Simulation summary

| Formula | Space group | Case | Theory | Remark | Result |
|---|---|---|---|---|---|
| ZrNbCN | R3m | (11-20) surface, 4.8 Å film | DFT (PBEsol) | - | workfunction 3.57 eV |
| AlIn7P3As2Sb3 | Pm | - | vdW-DF-C09 | doubtful: it includes the strain energy of another functional's geometry | excess enthalpy over a mechanical mixture of Pm In₈P₃As₂Sb₃ and Pm Al₈P₃As₂Sb₃ 0.285 meV per atom |
| In2GaAs3 | Imm2 | (100) surface, 8.5 Å film | DFT (PBEsol) | - | E_vac − E_VBM 4.88 eV |
| (101̄0)-oriented wurtzite Si₀.₅Ge₀.₅ surface | - | H-terminated 13.6 Å slab | DFT (PBEsol) | - | electron affinity (EA) 3.69 eV |
| rock-salt ZrN | Fm-3m | neutral Zr vacancy, 32-atom cell | revPBE | - | DOS near EF (about ±0.4 eV) 0.314 states/eV per atom |
| (112̄0)-oriented AgCuAl₂ surface | P6̄m2 | 8.5 Å slab | SevenNet-0 (machine-learned potential) | - | surface formation energy 0.79 J/m^2 |
| Hf4TiC5 | C2/m | (100) surface, 13.9 Å film | DFT (PBE) | doubtful: it includes the strain energy of another functional's geometry | surface formation energy 4.11 J/m^2 |
| Mo₂ReS₅Se | Cm | - | PBE+D3(BJ) | - | DOS near EF (about ±0.2 eV) 0.503 states/eV per atom |
| YScInN3 | P3m1 | (11-20) surface, 10.1 Å film | DFT (PBE) | - | theoretical E_gap 0.96 eV |
| Mg4TeSe3 | R3m | (11-20) surface, 4.3 Å film | DFT (PBE) | - | surface formation energy 0.32 J/m^2 |
| (010)-oriented cotunnite-type CaF₂ surface | - | 3.6 Å slab | DFT (PBE) | - | electron affinity (EA) 1.72 eV |
| Si3N4 | - | (0001) film, about 7 Å thick, with As for the outermost N | HSE06@PBE | - | electron affinity (EA) 3.85 eV |
| (001)-oriented Ge surface | - | H-terminated 17.3 Å slab | RPBE | - | E_vac − E_VBM 4.44 eV |
| ordered W₀.₈Mo₀.₂S₂ | Cm | - | hybrid DFT (HSE06) | - | theoretical largest spacing between adjacent energy levels near the Fermi level 1.502 eV; theoretical E_LUMO − E_HOMO 1.502 eV |
| Ti₃Ta₂Si₃ | Ama2 | point defect Sc_Ta (15-fold site), dopant: Sc, 12.5% | DFT (r2SCAN) | - | DOS near EF (about ±0.4 eV) 0.648 states/eV per atom |
| (100)-oriented AuCu₂Sn₃ surface | C2/m | 10.9 Å slab | DFT (PBEsol) | - | DOS near EF (about ±0.2 eV) 0.429 states/eV per atom |
| Ba2CaPbZr4O12 | I4/mmm | - | DFT-LDA | - | volume 13.8 Å³/atom |
| SnSi5 | P2/m | - | DFT (PBEsol) | - | incompressibility 81 GPa |
| (0001)-oriented rhombohedral Sb surface | - | 3.7 Å slab | PBE+D3(BJ) | - | E_vac − E_VBM 5.10 eV |
| FeScInS4 | Imma | - | DFT (PBE) | - | DOS near EF (about ±0.4 eV) 0.406 states/eV per atom; degree of spin polarisation around EF -98.06 %; maximum spin magnetic moment on a single atom 3.184 μ_B; excess enthalpy over a mechanical mixture of Fd3̄m FeIn₂S₄ and Fd3̄m FeSc₂S₄ 18.01 meV per atom |
| Sb4SeS2Te3 | Cm | - | rSCAN | doubtful: it includes the strain energy of another functional's geometry | excess enthalpy over a mechanical mixture of Cm Sb₄S₃Te₃ and Cm Sb₄Se₃Te₃ 9.299 meV per atom |
| (100)-oriented Zn₃SeTe₂ surface | Imm2 | 4.2 Å slab | DFT (PBEsol) | - | E_vac − E_VBM 5.50 eV |
| ZrSiO4 | I41/amd | (110) surface, 7.0 Å film | RPBE | - | electron affinity (EA) 3.54 eV |
| YSc₂AlN₄ | P2/m | neutral point defect v_N (next to 1 Al, 3 Sc and 2 Y), supercell size: 32 atoms | DFT (r2SCAN) | - | average nearest-neighbor outward relaxation at the defect site 0.068 Å; displacement d_max of the most displaced host atom 0.172 Å |